DFT results

Formula	Space group	System	Functional	Remark	Result
Fe3PtPdNi7	Fmmm, orthorhombic	Fmmm order with 80% unlike pairs	PBEsol	-	net magnetic moment μ 1.19 μB per atom
Mg2AsP7	P1	-1% uniaxial strain along [001]	PBEsol	-	average volume per atom 19.7 Å³/atom
Hf2ZrSiO8	Pm, monoclinic	-	PBEsol	-	E_form -3.22 eV atom⁻¹
Ir2CoAl4	P4/mmm, tetragonal	-	PBEsol	-	shear sound speed (polycrystalline) 2.688 km/s; Debye characteristic temperature from elastic data 370.6 K
Co4Ni	Immm, orthorhombic	+1.6% biaxial strain in the (100) plane	PBEsol	-	average DOS within approximately ±0.2 eV of the Fermi level 1.123 states/eV per atom; spin polarisation in the vicinity of the Fermi level -73.51 %; largest single-site spin moment (m_max) 1.647 μB; strain-induced change in total energy 7.310 meV/atom; avg. in-plane stress (+ = tension) 7.027 GPa
InGa2Sb3N6	Amm2, orthorhombic	on the lattice of InGa2Al3N6	WC	-	average DOS within approximately ±0.4 eV of the Fermi level 0.222 states/eV per atom
CoNi3Cu2	P3m1, trigonal	+2.4% uniaxial strain along [11-20], other dimensions held	mBEEF	-	net magnetic moment μ 0.63 μB per atom
Ga5Al3Sb8	Amm2, orthorhombic	-	BLYP	doubtful: it includes the strain energy of another functional's geometry	E_form -0.26 eV atom⁻¹